Simulation summary

Formula  Symmetry  Theory  Result
MgCdSi2P4  I-4  PET-MAD-S 1.6 (machine-learned potential)  elastic stiffness c44 53.26 GPa; Voigt-Reuss-Hill Poisson ratio ν_VRH 0.283; polycrystalline longitudinal elastic wave velocity v_l 6.374 km s⁻¹; transverse wave speed c_T in a polycrystalline solid 3.505 km s⁻¹; Debye characteristic temperature from elastic data 420.9 K
indium aluminum phosphide In3Al2P5  I-4m2  PET-OMAD-S (machine-learned potential)  elastic stiffness c44 45.13 GPa; Voigt-Reuss-Hill Poisson ratio ν_VRH 0.294; hardness (Vickers, empirical estimate) 5.189 GPa; polycrystalline longitudinal elastic wave velocity v_l 5.468 km s⁻¹; transverse wave speed c_T in a polycrystalline solid 2.952 km s⁻¹; Debye characteristic temperature from elastic data 343.5 K
Na2TeF6  P-31m  SevenNet-l3i5+D3(BJ) (machine-learned potential)  elastic stiffness c44 28.70 GPa; Voigt-Reuss-Hill Poisson ratio ν_VRH 0.315; polycrystalline longitudinal elastic wave velocity v_l 4.306 km s⁻¹; transverse wave speed c_T in a polycrystalline solid 2.240 km s⁻¹; Debye characteristic temperature from elastic data 304.2 K
intermetallic MgZnIn  F-43m  LDA  elastic stiffness c44 34.03 GPa; Voigt-Reuss-Hill Poisson ratio ν_VRH 0.277; polycrystalline longitudinal elastic wave velocity v_l 4.223 km s⁻¹; transverse wave speed c_T in a polycrystalline solid 2.347 km s⁻¹; Debye characteristic temperature from elastic data 284.5 K